DFT results

* BiAsSe in Pnma, at 300 K: r2SCAN+rVV10 κ_ph 2.5 W/m·K, k_L (no isotope scattering) 2.5 W/m·K, lattice thermal conductivity at a grain size of 100 nm 1.8 W/m·K, thermal diffusivity α (lattice only) 1.6 mm²/s, heat capacity at constant volume (C_v) 1.52 MJ/(m³ K), specific-heat-weighted anharmonic phonon linewidth in percent of frequency 1.7
* Sr2ZnBiAs in Cmc21, at T = 300 K: r2SCAN+rVV10 κ_ph 1.4 W/m·K, k_L (no isotope scattering) 1.4 W/m·K, lattice thermal conductivity at a grain size of 100 nm 1.1 W/m·K, thermal diffusivity α (lattice only) 1.1 mm²/s, heat capacity at constant volume (C_v) 1.32 MJ/(m³ K), specific-heat-weighted anharmonic phonon linewidth in percent of frequency 1.9
* Lu2Hf2O7 (lutetium hafnate) in C2/m, at T = 300 K: r²SCAN phononic part of the thermal conductivity for heat flow along the crystallographic a axis 4.7 W/m·K, κ_L,b 4.2 W/m·K, lattice part of the thermal conductivity along c 4.0 W/m·K
* SrCa5Te6 in C2/m, at T = 600 K: r2SCAN+rVV10 κ_ph 3.3 W/m·K, k_L (no isotope scattering) 3.3 W/m·K, lattice thermal conductivity at a grain size of 100 nm 2.3 W/m·K, thermal diffusivity α (lattice only) 2.6 mm²/s, heat capacity at constant volume (C_v) 1.25 MJ/(m³ K), specific-heat-weighted anharmonic phonon linewidth in percent of frequency 3.3
* CuAu2PS4 in P1, at T = 300 K: r²SCAN phononic part of the thermal conductivity for heat flow along the crystallographic a axis 0.63 W/m·K, κ_L,b 0.74 W/m·K, lattice part of the thermal conductivity along c 0.59 W/m·K
* CuBO2 in I-42d, at T = 600 K: r²SCAN phononic part of the thermal conductivity for heat flow along the crystallographic a axis 2.9 W/m·K, κ_L,b 2.9 W/m·K, lattice part of the thermal conductivity along c 3.6 W/m·K
* Li2CdZrF8 in I-4, at T = 300 K: r²SCAN phononic part of the thermal conductivity for heat flow along the crystallographic a axis 2.9 W/m·K, κ_L,b 2.9 W/m·K, lattice part of the thermal conductivity along c 3.3 W/m·K
* Ba4Mn3HfO12 in R-3m, at T = 600 K: r2SCAN+U κ_ph 2.9 W/m·K, k_L (no isotope scattering) 2.9 W/m·K, lattice thermal conductivity at a grain size of 100 nm 2.4 W/m·K, thermal diffusivity α (lattice only) 0.99 mm²/s, heat capacity at constant volume (C_v) 2.91 MJ/(m³ K), specific-heat-weighted anharmonic phonon linewidth in percent of frequency 3.0
* tetragonal thulium pyrogermanate, at T = 600 K: r²SCAN κ_ph 2.5 W/m·K, k_L (no isotope scattering) 2.5 W/m·K, lattice thermal conductivity at a grain size of 100 nm 2.0 W/m·K, thermal diffusivity α (lattice only) 0.82 mm²/s, heat capacity at constant volume (C_v) 3.00 MJ/(m³ K), specific-heat-weighted anharmonic phonon linewidth in percent of frequency 4.3
* Al2Se2S in I41md, at T = 600 K: r2SCAN+rVV10 κ_ph 1.9 W/m·K, k_L (no isotope scattering) 1.9 W/m·K, lattice thermal conductivity at a grain size of 100 nm 1.3 W/m·K, thermal diffusivity α (lattice only) 1.3 mm²/s, heat capacity at constant volume (C_v) 1.49 MJ/(m³ K), specific-heat-weighted anharmonic phonon linewidth in percent of frequency 4.4
* CsTbSiS4 in P212121, at T = 300 K: r2SCAN+rVV10 phononic part of the thermal conductivity for heat flow along the crystallographic a axis 1.0 W/m·K, κ_L,b 1.6 W/m·K, lattice part of the thermal conductivity along c 0.53 W/m·K
* La2Te4SeS in Amm2, at T = 600 K: r2SCAN+rVV10 (remark: metallic, and in good metals electrons carry most of the heat; the lattice part leaves out scattering by electrons, so may be too high) phononic part of the thermal conductivity for heat flow along the crystallographic a axis 2.4 W/m·K, κ_L,b 2.1 W/m·K, lattice part of the thermal conductivity along c 0.35 W/m·K
* Li2PdP2O7 in Imma, at 300 K: r²SCAN phononic part of the thermal conductivity for heat flow along the crystallographic a axis 4.7 W/m·K, κ_L,b 7.1 W/m·K, lattice part of the thermal conductivity along c 3.6 W/m·K
* InAl3Te4 in P63mc, at 300 K: r2SCAN+rVV10 phononic part of the thermal conductivity for heat flow along the crystallographic a axis 14 W/m·K, κ_L,b 14 W/m·K, lattice part of the thermal conductivity along c 0.49 W/m·K
* Sr2Al2SiO7 in P21, at 300 K: r²SCAN phononic part of the thermal conductivity for heat flow along the crystallographic a axis 3.4 W/m·K, κ_L,b 4.4 W/m·K, lattice part of the thermal conductivity along c 4.2 W/m·K
* AgNi2TeO6 in P1, at T = 600 K: r2SCAN+U κ_ph 2.7 W/m·K, k_L (no isotope scattering) 2.7 W/m·K, lattice thermal conductivity at a grain size of 100 nm 2.1 W/m·K, thermal diffusivity α (lattice only) 0.79 mm²/s, heat capacity at constant volume (C_v) 3.42 MJ/(m³ K), specific-heat-weighted anharmonic phonon linewidth in percent of frequency 4.9